First-principles data

Q: What does transition-state theory on HSE06-D3(BJ)//r²SCAN+rVV10 with a ωB97M-V cluster correction give for the etch step (*Ge)GeF3 + Br(g) → *Ge• + GeBrF3(g) (Br• breaking the last Ge-Ge back bond; once the site has reacted with 2 F2) on mono-F-terminated Ge(110), one F per top-layer Ge (1.36 nm² cell) (remark: r2SCAN+rVV10 missed its lab check on barriers; semilocal DFT tends to lower or remove radicals' barriers; without the halogen atom's spin-orbit coupling)?
A: The log10(rate/s⁻¹) per free site, from the gas at 1 Torr and 25 °C is -0.3, the log10(rate/s⁻¹) per free site, from the gas at 1 Torr and 250 °C is 1.6 and the log10(rate/s⁻¹) per free site, from the gas at 1 Torr and 600 °C is 2.6.

Q: What does transition-state theory on HSE06-D3(BJ)//r²SCAN+rVV10 with a CCSD(T) cluster correction give for the etch step (*O)SiF3 + CF2(g) → SiF3-CF2-*O (CF2 inserting into the Si-O back bond; once the site has reacted with 2 HF) on amorphous SiO₂ with a surface F coverage of 4.1 nm⁻² (at a site with one Si that starts bonded to F at 1.56, F at 1.57, F at 1.57 and O at 1.60 Å, whose 1.60 Å bond breaks, 1.45 nm² cell) (remark: r2SCAN+rVV10 missed its lab check on barriers; one patch of a glass that a learned potential made; one site of one small amorphous model; the surface is metastable, as it has a lower form)?
A: The log10(r/s⁻¹) for barrier crossing per vacant site from the gas at 1 Torr and 25 °C is -19.4, the log10(r/s⁻¹) for barrier crossing per vacant site from the gas at 1 Torr and 250 °C is -11.2, the log10(r/s⁻¹) for barrier crossing per vacant site from the gas at 1 Torr and 600 °C is -6.7, the log₁₀ of the surface reaction rate constant k (s⁻¹) from the adsorbed state at 25 °C is -12.7 and the log₁₀ of the surface reaction rate constant k (s⁻¹) from the adsorbed state at 250 °C is -3.4.